Cd2Mg2SeTe3 in Cm (-0.8% strain applied along the [001] axis) was studied in r2SCAN meta-GGA, where its unit cell dimension a equals 16.70 Å, its cell length b equals 4.538 Å, its c-axis lattice parameter equals 7.751 Å, its ρ equals 4.688 g cm⁻³, its nearest-neighbor distance averaged over all atoms equals 2.713 Å and its min. Se–1NN distance equals 2.636 Å.
Within rev-vdW-DF2, ScGe2SbTe5 in P3m1 (-1.6% strain applied along the [1-100] axis) is found to have a unit cell dimension a of 4.168 Å, a c-axis lattice parameter of 17.14 Å, a ρ of 6.056 g cm⁻³, a nearest-neighbor distance averaged over all atoms of 2.913 Å, a min. Sb–1NN distance of 2.956 Å and a largest Sb–ligand distance in the first coordination shell of 3.265 Å.
Within GGA-PBEsol, Ni3PdSi4 in Pm is found to have a unit cell dimension a of 5.248 Å, a cell length b of 3.352 Å, a c-axis lattice parameter of 5.698 Å, a ρ of 6.542 g cm⁻³, a nearest-neighbor distance averaged over all atoms of 2.298 Å and a β (conventional cell) of 90.27 deg.
Within GGA-PBE, rocksalt HfN is found to have a unit cell dimension a of 4.548 Å, a ρ of 13.59 g cm⁻³, a nearest-neighbor distance averaged over all atoms of 2.274 Å, a min. N–1NN distance of 2.274 Å and a largest N–ligand distance in the first coordination shell of 2.274 Å. As measured, it has a = 4.512 Å (cubic, 298 K, X-ray diffraction) and a density of 14 g/cm³ (theoretical density).
Ba2TiSi2O8 in P4bm (+1.5% biaxial strain in the (001) plane) was studied in r2SCAN meta-GGA, where its unit cell dimension a equals 8.680 Å, its c-axis lattice parameter equals 5.135 Å, its ρ equals 4.349 g cm⁻³, its nearest-neighbor distance averaged over all atoms equals 1.796 Å, its min. Ti–1NN distance equals 1.693 Å and its largest Ti–ligand distance in the first coordination shell equals 1.693 Å. Experiment gives unstrained Ba2TiSi2O8 (fresnoite, P4bm) a density of 4.43 g/cm³. Experiment gives unstrained Ba2TiSi2O8 (fresnoite, tetragonal, P4bm) a = 8.521, c = 5.21 Å (single crystal).
Within PBE+U, RbCrF4 in P4/mbm is found to have a unit cell dimension a of 5.396 Å and a c-axis lattice parameter of 6.598 Å.
Ga2NP in Cm (+1.5% strain applied along the [001] axis) was studied in GGA-PBEsol, where its unit cell dimension a equals 12.92 Å, its cell length b equals 3.502 Å, its c-axis lattice parameter equals 6.172 Å, its ρ equals 4.944 g cm⁻³, its nearest-neighbor distance averaged over all atoms equals 2.077 Å and its min. P–1NN distance equals 2.254 Å.
Within PBE+D3(BJ), BiSb3Te6 in R3m (-3.6% uniaxial strain along [1-100]) is found to have a unit cell dimension a of 4.198 Å, a c-axis lattice parameter of 60.72 Å, a ρ of 7.041 g cm⁻³, a nearest-neighbor distance averaged over all atoms of 3.023 Å, a min. Sb–1NN distance of 2.980 Å and a largest Sb–ligand distance in the first coordination shell of 3.150 Å.